Computed values

| Crystal | Space group | Case | Method | Remark | Result |
|---|---|---|---|---|---|
| silicon | Fd-3m, no. 227 | perfect dislocation of pure screw character, Burgers vector 1/2⟨110⟩, line along ⟨110⟩, core structure: glide set, reconstructed with a double period, dipole array with cores 19 Å apart | r2SCAN meta-GGA | the same calculation in HSE06 missed its lab check | highest filled level above the bulk valence band (with a bulk gap of 0.77 eV) 0.21 eV; lowest empty level above the bulk valence band (with a bulk gap of 0.77 eV) 0.56 eV |
| boron phosphide | F-43m, no. 216 | perfect dislocation of pure screw character, b = 1/2⟨110⟩, line direction ⟨110⟩, lowest-energy core found, periodic dislocation dipole, core separation 16 Å | dielectric-dependent r2SCAN hybrid on r2SCAN geometries | the same calculation in HSE06 missed its lab check | highest filled level above the bulk valence band (with a bulk gap of 2.0 eV) 0.15 eV; lowest empty level above the bulk valence band (with a bulk gap of 2.0 eV) 1.78 eV |
| carbon | Fd-3m, no. 227 | Shockley partial with its Burgers vector at 30° to the dislocation line, Burgers vector 1/6⟨112⟩, line along ⟨110⟩, glide plane (111), core structure: shuffle set, without the glide set's core column, dipole array with cores 12 Å apart | dielectric-dependent r2SCAN hybrid on r2SCAN geometries | the same calculation in HSE06 missed its lab check | highest filled level above the bulk valence band (with a bulk gap of 5.59 eV) 0.36 eV; lowest empty level above the bulk valence band (with a bulk gap of 5.59 eV) 3.37 eV |